Simulation summary

r²SCAN run on Zn4Po3Se(102) in I-42m finished: ionisation energy = 5.1 eV
r²SCAN+rVV10 run on In3Se3S(0001) in P-3m1 finished: ionisation energy = 4.6 eV
r²SCAN run on diaspore (AlO(OH)) in Pnma, (100) surface finished: ionisation energy = 7.0 eV
r²SCAN+rVV10 run on Ge2SiSe4Br4(012) in P2221 finished: ionisation energy = 6.1 eV
r²SCAN run on cupromolybdite (Mo2Cu3O9), (101) surface finished: ionisation energy = 6.7 eV
r²SCAN run on Nb3N5 in Cmcm, (110) surface finished: ionisation energy = 5.8 eV
r²SCAN+rVV10 run on In3Bi2S7(100) in Cmc21 finished: ionisation energy = 5.6 eV
r²SCAN+rVV10 run on GaYF6(01-12) in R-3 finished: ionisation energy = 9.1 eV
r²SCAN run on lithium orthoantimonate (Li3SbO4) in I-43m, (100) surface finished: ionisation energy = 6.3 eV
r²SCAN run on Ga2BiS4(100) in P4/nnc finished: ionisation energy = 6.5 eV
r²SCAN run on VP2O7(110) in P-1 finished: ionisation energy = 8.1 eV
r²SCAN run on SnBa3S5(101) in I4/mcm finished: ionisation energy = 4.9 eV
r²SCAN run on MgBe2P2O8(001) in C2/c finished: ionisation energy = 8.1 eV
r²SCAN+rVV10 run on rock-salt strontium selenide(100) finished: ionisation energy = 4.8 eV
r²SCAN+rVV10 run on Sn2ZnCdN4(010) in Pc finished: ionisation energy = 5.2 eV
r²SCAN+rVV10 run on Na3SbO4 in P2/c, (10-1) surface finished: ionisation energy = 5.4 eV
r²SCAN run on AlSbSiO6(110) in P42nm finished: ionisation energy = 8.0 eV
r²SCAN+U run on monoclinic tungsten dioxide(11-2) finished: ionisation energy = 5.1 eV
r²SCAN run on Ti3B8O6N8(0001) in P-3 finished: ionisation energy = 6.1 eV
r²SCAN+rVV10 run on Mo3V2O12(001) in P21/c finished: ionisation energy = 5.9 eV
r²SCAN run on calcium metagermanate perovskite(120) in Pnma finished: ionisation energy = 6.8 eV
r²SCAN+rVV10 run on BeHg4Se5(100) in I-4 finished: ionisation energy = 5.5 eV
r²SCAN run on AlGa2InO6(110) in C2/c finished: ionisation energy = 7.0 eV
r²SCAN run on Sr4NaO4F(310) in I4/m finished: ionisation energy = 3.7 eV
r²SCAN run on Ta4TiAlLa4TlO20(001) in P-1 finished: ionisation energy = 7.4 eV
r²SCAN run on MgCs6Ge8(111) in Pa-3 finished: ionisation energy = 2.3 eV
r²SCAN run on Ni3Mg4O8(101) in Cmmm finished: ionisation energy = 4.6 eV
r²SCAN run on TiCuSe2(11-20) in R3m finished: ionisation energy = 4.8 eV
r²SCAN run on HgGeSiO5 in C2/c, (100) surface finished: ionisation energy = 7.1 eV
r²SCAN run on infinite-layer CuCaO2(112) finished: ionisation energy = 4.8 eV
r²SCAN run on In2Ba3O6(001) in I4/mmm finished: ionisation energy = 4.4 eV
r²SCAN run on NaTaB2O6(0001) in R-3 finished: ionisation energy = 5.8 eV